Computed values

Calculations on SiMe4 adsorbed on GaN(0001), with NH2 on three in four of the top Ga atoms and NH3 on the rest (coverage 0.95 per nm², intact) with RPBE-D3//r²SCAN+rVV10 (remark: not checked against measurements; the slab has an unscreened polarization field) yield an adsorption energy (negative if bound) of -0.37 eV. Calculations on the reaction Ti(CH3)2Cp2* → Ti(CH3)2(Cp)* + (Cp)* on Si-terminated C54-TiSi2(111) precovered with 5.5 I per nm² (1.82 nm² cell) with harmonic transition-state theory on r²SCAN+rVV10//rev-vdW-DF2 (remark: the same calculation in rev-vdW-DF2 missed its lab check on clean surfaces' barriers; the surface itself rearranges; DFT didn't follow the whole path; may be too fast, as any rise to the separated fragments isn't counted) yield a log10 of the forward rate constant in s⁻¹ (200 °C) of -1.9, a log10 of the forward rate constant in s⁻¹ (300 °C) of 0.6 and a log10 of the forward rate constant in s⁻¹ (400 °C) of 2.3. Calculations on the complex formed by a silicon substitutional on yttrium and a vacant oxygen site in bixbyite yttria (charge 0, spin 1/2, on the Y site with 6 O at a mean 2.28 Å, about C1 symmetry, nucleus: Y with 5 O at 2.17 to 2.33 Å, 3.95 Å from the atom with the most spin) with r²SCAN on HSE06 geometries (remark: this charge is never the stable one) yield a net spin on the atom (in its Voronoi cell) of 0.077 electrons. Calculations on IrO$_{2}$ (iridium dioxide) (P4$_{2}$/mnm) (rutile-type structure, in tension along [110], other stresses relaxed) with r²SCAN yield a transverse strain (along [001], at 1% tensile strain) of -0.3 %, a transverse strain (along [001], at 2.5% tensile strain) of -0.8 %, a transverse strain (along [001], at 5% tensile strain) of -1.5 %, a transverse strain (along [001], at 7.5% tensile strain) of -2.1 %, a transverse strain (along [001], at 10% tensile strain) of -2.6 % and a transverse strain (along [001], at 12.5% tensile strain) of -3.1 %. With r²SCAN+rVV10 on rescaled rev-vdW-DF2 geometries, we obtain for the Pd_Al defect in the first atomic plane of the Al-terminated (001) facet of θ-CuAl$_{2}$ (Pd relaxes off the site) (remark: the same calculation in rev-vdW-DF2 missed its lab check on pure metals) a substitution energy (Pd taken from solid Pd, Al returned to solid Al) of -0.81 eV and a segregation energy (from the like site 4.7 Å deep, negative if this site is favored) of 0.00 eV. Calculations on H$_{2}$* dissociation to 2 H* on CH$_{3}$/Ru(0001) at a coverage of 6.9 CH$_{3}$/nm² (1.02 nm² cell) with RPBE//rev-vdW-DF2 (remark: not checked against measurements) yield a reaction energy (each species adsorbed separately) of -0.29 eV. With r²SCAN+rVV10//rev-vdW-DF2, we obtain for the reaction cyclo[CH(SiH2)CHCHCHCH]* → (Cp)* + SiH2* on Mo/Si-terminated tetragonal MoSi2(110) (remark: not checked against measurements) a reaction energy (each species adsorbed separately) of 0.06 eV. Calculations on a 2-atom Ag cluster on hydroxylated monoclinic HfO2(-111), with 2.3 terminal OH and 2.3 bridging OH per nm² (lowest form found, unreacted with the surface) with rev-vdW-DF2 (remark: the same calculation in r2SCAN+rVV10 missed its lab check) yield a binding energy per atom against isolated adatoms (positive if bound) of 0.90 eV, an energy to detach one atom as an isolated adatom of 1.80 eV, an energy per atom relative to the bulk metal of 1.25 eV and a binding energy per atom against free atoms (positive if bound) of 1.52 eV. With r²SCAN + harmonic transition-state theory, we obtain for near-interface oxygen vacancy in a-La$_{2}$O$_{3}$/a-SiO$_{2}$ (5.9 Å into the amorphous SiO2 from interface 1, total charge 0, reaction: Si-Si + H2O → Si-OH + H-Si) (remark: one path at one site in one model; only H's modes are counted; no tunnelling; not checked against measurements) a kinetic isotope effect on the forward rate, hydrogen over deuterium (at 125 °C) of 4.3, a kinetic isotope effect on the forward rate, hydrogen over deuterium (at 400 °C) of 2.6, a kinetic isotope effect on the reverse rate, hydrogen over deuterium (at 125 °C) of 2.3 and a kinetic isotope effect on the reverse rate, hydrogen over deuterium (at 400 °C) of 1.8. With PBEsol, we obtain for a single Sn adatom on Ti(0001) (remark: the program warned about an electronic state) a distance to the nearest Ti atom (at the easiest hop's saddle) of 2.63 Å, a height above the clean surface's outermost atom (at the easiest hop's saddle) of 2.12 Å and a magnitude of its Hirshfeld spin moment (at the easiest hop's saddle) of 0.02 μB. With PBEsol, we obtain for a single Sn adatom at an A step (with a square microfacet) of Pt(111) (remark: the same calculation in r2SCAN+rVV10 missed its lab check on barriers) a hopping barrier on the upper terrace of 0.182 eV, a hopping barrier along the step's foot of 0.487 eV, a barrier for descending the step by a hop, from its upper edge of 0.370 eV, a Ehrlich-Schwoebel barrier by a hop (descent saddle less terrace saddle) of 0.199 eV, a barrier for descending the step by exchange, from its upper edge of 0.634 eV and a Ehrlich-Schwoebel barrier by exchange (descent saddle less terrace saddle) of 0.463 eV. Calculations on Hf$_{0.75}$Zr$_{0.25}$O$_{2}$ in the tetragonal P42/nmc phase with 3.12% titanium substitution on the cation sublattice (stress-free, one quasi-random Hf23Zr8TiO64 cell) with r²SCAN+rVV10 (remark: this method missed its lab check; functionals disagree widely) yield a mean static permittivity (at fixed strain) of 68.2, a lowest principal static permittivity (at fixed strain) of 17.7, a middle principal static permittivity (at fixed strain) of 93.0 and a highest principal static permittivity (at fixed strain) of 94.1.